Simulation summary

Q: What does GGA-PBEsol give for ScCuSe2 (C2/m)?
A: The Debye temperature (elastic) is 302.2 K.

Task: estimate the r2SCAN+SOC result for ZrTiCo$_2$Cu$_2$In$_2$ (P-4m2) ((110) biaxial strain, ε = +1.6%).
Answer: mean atomic volume 15.2 A^3/atom

Q: What does r²SCAN give for ZrRuZn$_2$ (P4/mmm)?
A: The mean atomic volume is 15.7 A^3/atom.

Q: What does GGA-PBEsol give for Ga$_4$PBi$_3$ (R3m) (remark: without LO-TO splitting)?
A: The highest Γ-point phonon frequency is 322 cm^-1.

Q: What does HISS give for La6BiO12 (R-3)?
A: The mean atomic volume is 16.3 A^3/atom.

Task: estimate the r2SCAN+SOC result for CdHfN$_2$ (R-3m) ((0001) biaxial strain, ε = +1.6%).
Answer: strain energy E$_s$ 8.908 meV per atom and average in-plane normal stress (+ tensile, − compressive) 6.894 GPa

Q: What does GGA-PBEsol give for MgScV2N (P4/mmm)?
A: The elastic constant C$_{33}$ is 279.1 GPa, the elastic constant C$_{44}$ is 68.86 GPa, the directionally averaged bare plasma frequency is 2.830 eV, the ω$_p$ (basal plane) is 2.618 eV, the Drude plasma frequency for light polarized along c is 3.211 eV and the direction-averaged ρλ is 15.93 10⁻¹⁶ Ω m².

Task: estimate the GGA-PBEsol result for Cu$_3$Sc$_3$SiSe$_8$ (P-4).
Answer: mean atomic volume 23.8 A^3/atom

Q: What does GGA-PBEsol give for Ba$_2$Y$_2$O$_5$ (Ima2)?
A: The bulk modulus B is 90 GPa.

Task: estimate the GGA-PBEsol result for Rb2SF4Cl2 (I4/m).
Answer: reciprocal of the direction-averaged inverse hole effective mass 2.173 m0

Q: What does r²SCAN give for Zr$_2$Ni$_2$Sn (Cmmm)?
A: The formation enthalpy is -0.57 eV/atom.

Q: What does DFT-LDA give for ordered TaMo$_{1.5}$W$_{0.5}$ (Cmmm) (remark: doubtful: it includes the strain energy of another functional's geometry)?
A: The formation enthalpy is -0.14 eV/atom.

Q: What does r²SCAN give for ordered In$_{0.25}$Ga$_{0.75}$P (P3m1)?
A: The theoretical density is 4.307 g/cm3, the ⟨d$_{NN}$⟩ is 2.384 Å, the cell length a is 3.920 Å, the cell parameter along the c axis is 12.98 Å and the mean bond length between the P site and its 4 nearest neighbours is 2.413 Å.

Task: estimate the DFT-LDA result for MgSiSe$_3$ (R-3).
Answer: mean atomic volume 20.8 A^3/atom

Task: estimate the SOGGA result for AuAg$_2$Sn (C2/m).
Answer: density of states within about 0.4 eV of the Fermi energy 0.301 states/eV per atom

Task: estimate the GGA-PBEsol result for CaZrRhAl (F-43m).
Answer: G$_{Hill}$ 43.87 GPa, aggregate Young's modulus Y (VRH) 116.3 GPa, elastic constant C$_{11}$ 162.0 GPa, elastic constant C$_{12}$ 85.19 GPa and elastic constant C$_{44}$ 47.96 GPa

Task: estimate the PET-OMAD-S (machine-learned potential) result for BeZn3Cd2S4Se2 (P1).
Answer: v$_t$ (polycrystal) 2.437 km/s and Debye temperature (elastic) 295.4 K

Task: estimate the DFT-LDA result for ordered Mg$_{0.5}$Cd$_{0.5}$Te (P-4m2) ((001)-plane biaxial strain: +3%, cell clamped out of plane).
Answer: theoretical band gap 1.20 eV

Q: What does PET-OMat-S (machine-learned potential) give for MgNi$_2$As$_2$ (Fmmm)?
A: The Γ-point frequency of the computational cell's topmost phonon branch is 277.6 cm^-1.

Task: estimate the PET-OMat-S (machine-learned potential) result for Cr$_3$PtN (Pm-3m).
Answer: Γ-point frequency of the computational cell's topmost phonon branch 650.1 cm^-1

Q: What does r²SCAN give for TaNb2Ti2Mo (Cmmm)?
A: The lowest zone-center optical phonon frequency (negative if imaginary) is -37.67 cm^-1.

Q: What does MACE-MPA-0 (machine-learned potential) give for LaPtSi (Fdd2)?
A: The Γ-point frequency of the computational cell's topmost phonon branch is 288.0 cm^-1.

Q: What does G0W0+BSE give for Ag$_2$SrCdCl$_6$ (R3)?
A: The E$_b$^exc of the direct-exciton ground state is 0.635 eV and the index of refraction at 589 nm (excitons included) is 1.843.

Q: What does GGA-PBEsol give for InGa3P2Sb2 (P3m1) (+1.5% biaxial strain in the (0001) plane)?
A: The lowest zone-center optical phonon frequency (negative if imaginary) is 36.67 cm^-1.